Simulation summary

Within optB88-vdW//r2SCAN+rVV10, the reaction O-H* + HfCpCl3 → O-Hf(C5H5)Cl2* + HCl (HfCpCl3 = trichloro(cyclopentadienyl)hafnium) at a full inhibitor layer of acetylacetone (enol) (bound by Hacac + OH* → C5H7O2* + H2O; 3.3 per nm²), less one molecule per cell, on amorphous HfO2 with 6.7 OH per nm² (1.19 nm² cell) (remark: not checked against measurements; from a constrained structure, not a true saddle; one patch of a glass that a learned potential made; the inhibitors move aside, over an unknown barrier; the true top may be higher) is found to have a transition-state energy referenced to the reactants at infinite separation of 0.27 eV, an activation energy from the adsorbed state of 0.95 eV and an ETS(inhibited) − ETS(uninhibited), each at its best site of 1.46 eV.
The reaction Mo(CO)6 → Mo(CO)5* + CO* at a full inhibitor layer of pyrrole (bound by pyrrole → C4H4N* + ½ H2; 3.9 per nm²) on TiN(100) (clean surface) (1.78 nm² cell) was studied in r2SCAN+rVV10 (remark: not checked against measurements; from a constrained structure, not a true saddle; the inhibitors move aside, over an unknown barrier), where its transition-state energy referenced to the reactants at infinite separation equals 1.63 eV, its activation energy from the adsorbed state equals 2.30 eV and its ETS(inhibited) − ETS(uninhibited), each at its best site equals 2.71 eV.
The reaction Ru(tmm)(CO)3 → Ru(tmm)(CO)3* (between the inhibitors; Ru(tmm)(CO)3 = tricarbonyl(trimethylenemethane)ruthenium) at a full inhibitor layer of (tert-butyl)(dimethylamino)dimethylsilane (bound by SiMe2(tBu)(NMe2) → SiC8H20N* + ½ H2; 1.9 per nm²) on bare Ru(0001) (1.57 nm² cell) was studied in optB88-vdW//r2SCAN+rVV10 (remark: not checked against measurements; the inhibitors move aside, over an unknown barrier; the top may be a constrained point on the way into the layer), where its transition-state energy referenced to the reactants at infinite separation equals 0.56 eV and its activation energy from the adsorbed state equals 1.34 eV.
The reaction O-H* + HfCl4 → O-HfCl3* + HCl at a full inhibitor layer of (dimethylamino)trimethylsilane (bound by SiMe3(NMe2) → SiC3H9* + C2H6N*; 0.7 per nm²) on dried amorphous SiO2, with strained, exposed Si and 1.4 free OH per nm² (1.45 nm² cell) was studied in r2SCAN+rVV10 (remark: not checked against measurements; one patch of a glass that a learned potential made; the slab has a lower form), where its transition-state energy referenced to the reactants at infinite separation equals -0.31 eV, its activation energy from the adsorbed state equals 0.66 eV, its ETS(inhibited) − ETS(uninhibited), each at its best site equals 0.01 eV, its reaction energy from the separated reactants to the adsorbed products equals -0.66 eV and its overall reaction energy, separated reactants to separated products equals -0.37 eV.
The reaction Hf(NMe2)4 → Hf(NMe2)3* + NMe2* (Hf(NMe2)4 = tetrakis(dimethylamido)hafnium) at a full inhibitor layer of 1-octanethiol (bound by OctSH → C8H17S* + ½ H2; 6.1 per nm²) on bare (110) face of tungsten (1.48 nm² cell) was studied in r2SCAN+rVV10 (remark: not checked against measurements; from a constrained structure, not a true saddle; the inhibitors move aside, over an unknown barrier), where its transition-state energy referenced to the reactants at infinite separation equals 14.18 eV, its activation energy from the adsorbed state equals 14.69 eV and its ETS(inhibited) − ETS(uninhibited), each at its best site equals 17.76 eV.
The reaction [C2H3O2]* + HfCp(OMe)3 → OMe* + [C2H3O2]Hf(C5H5)(OMe)2* (HfCp(OMe)3 = (cyclopentadienyl)trimethoxohafnium) at a full inhibitor layer of acetic acid (bound by AcOH → C2H3O2* + ½ H2; 6.7 per nm²), less one molecule per cell, on bare (111) face of copper (1.48 nm² cell) was studied in optB88-vdW//r2SCAN+rVV10 (remark: not checked against measurements), where its transition-state energy referenced to the reactants at infinite separation equals 0.33 eV, its activation energy from the adsorbed state equals 1.27 eV and its reaction energy from the separated reactants to the adsorbed products equals -0.76 eV.